Simulation summary

[r2SCAN+rVV10] amorphous SiO2 with 4.1 OH per nm², C atom (in C2H8N, which has no bond to the surface; bonded to 3 H and N; one of 2 alike) of reacted HNMe2 (turned into C2H8N (with H from the slab, with no bond to the surface)), coverage 0.69 per nm² (remark: one small patch, and a learned potential made the glass; the surface is metastable, as it has a lower form; other products may be lower): d(C–H) = 1.09 angstrom, d(C–N) = 1.47 angstrom, height relative to the topmost heavy atom of the surface before adsorption = -0.2 angstrom